[HSE06] trigonal TiTaGaC (space group P-3m1, trigonal), +3% biaxial strain in the (0001) plane, other dimensions held (remark: without LO-TO splitting): top zone-centre optical mode = 662 1/cm
[LDA] RbKLi2Se2 (space group P4mm), -1.5% biaxial strain in the (110) plane (remark: without LO-TO splitting): top zone-centre optical mode = 381 1/cm
[SevenNet-l3i5 (machine-learned potential)] YTiPO (space group P4/nmm) (remark: without LO-TO splitting): top zone-centre optical mode = 494 1/cm
[r²SCAN] BaAlGaB2O7 (space group R3), -1.2% uniaxial strain along [11-20] (remark: without LO-TO splitting): top zone-centre optical mode = 1312 1/cm